Simulation summary

We ran PBE on LiSbZr$_2$O$_6$ in P4/mmm and found that its CBM effective mass is 0.45 m₀.